Calculated properties

compound  symmetry  case  method  remark  result
bixbyite In2O3  Ia-3, No. 206  Mg atom occupying an In lattice site adjacent to a N atom occupying an O lattice site, charge +2, spin 1, on the In site with 6 O at a mean 2.19 Å, about C1 symmetry, nucleus: In with 5 O at 2.07 to 2.19 Å, 3.07 Å from the atom with the most spin  PBEsol on HSE06 geometries  the isotropic part lacks core polarization  isotropic hyperfine coupling constant a_iso for ¹¹⁵In -6.10 MHz; ¹¹⁵In dipolar hyperfine coupling T (A∥ = A_iso + 2T) 0.70 MHz
Pca2₁ ZrO2 with La on 12.5% and W on 6.25% of the cation sites  -  fully relaxed Zr26La4W2O64 supercell, one special quasi-random structure  PBEsol  not checked against measurements  ⟨ε∞⟩ 5.54